Computed values

Q: What does r2SCAN+rVV10 give for Tl$_{2}$BaS$_{2}$ (space group R$\bar{3}$m, no. 166)?
A: The dimensionless Fröhlich parameter α (holes) is 1.22, the large hole polaron binding energy is 33.1 meV, the ε$_{static}$ (polaron model input) is 16.9 and the mean LO-phonon energy E$_{LO}$ is 27 meV.

Task: estimate the r2SCAN+rVV10 result for Li$_{2}$CdS$_{2}$ (space group P$\bar{3}$m1, no. 164).
Answer: dimensionless Fröhlich parameter α (holes) 2.46, large hole polaron binding energy 95.6 meV, mean LO-phonon energy E$_{LO}$ 37 meV and ε$_{static}$ (polaron model input) 13.9

Task: estimate the r2SCAN+rVV10 result for CdSb$_{2}$O$_{4}$ (space group C2/m, no. 12).
Answer: dimensionless Fröhlich parameter α (holes) 2.69, large hole polaron binding energy 141.8 meV, ε$_{static}$ (polaron model input) 16.0 and mean LO-phonon energy E$_{LO}$ 53 meV